Simulation summary

Hg3SeTe2 (P3m1) was studied in PET-OMAD-S (machine-learned potential), where its C44 equals 10.24 GPa, its Poisson's ratio (Hill) equals 0.373, its polycrystalline longitudinal elastic wave velocity v_l equals 2.716 km s⁻¹, its S-wave velocity of the polycrystalline material equals 1.221 km s⁻¹ and its Θ_D (elastic) equals 128.2 K.
Within rev-vdW-DF2, CrWO6 (P2_1/m) (+1% biaxial strain parallel to (001)) is found to have a longest O–X distance (X = first-shell neighbor) of 2.057 angstrom and an out-of-plane strain ε_⊥ for the (001) orientation of -1.547 %.
Within GGA-PBEsol, NbInO2S2 (P2_1) ((001) in-plane biaxial strain of +1.6%, no out-of-plane cell relaxation) is found to have an elastic strain energy of 4.298 meV per atom and an average in-plane stress (σ_xx + σ_yy)/2 (tensile > 0) of 2.899 GPa.
Co4C2AsCl (P-6m2) was studied in GGA-PBEsol, where its volume per atom equals 10.6 Å³/atom.
Pd2CaGe2 (I4/mmm) (+3% biaxial strain parallel to (001)) was studied in GGA-PBEsol, where its volume per atom equals 18.8 Å³/atom.
ZnCd2MgO4 (Pm) (-0.8% biaxial strain parallel to (100)) was studied in PBE+D4, where its electron effective mass equals 0.14 m_e.
Within GFN1-xTB (tight binding), GeSi3 (P3m1) is found to have a theoretical E_g (direct) of 0.730 eV.
Within GGA-PBEsol, Zn3CdMg2O6 (Cm) is found to have a Hill shear modulus of 35.95 GPa, an E_Hill of 98.53 GPa, a Poisson's ratio (Hill) of 0.371, a polycrystalline longitudinal elastic wave velocity v_l of 5.893 km s⁻¹ and a S-wave velocity of the polycrystalline material of 2.672 km s⁻¹.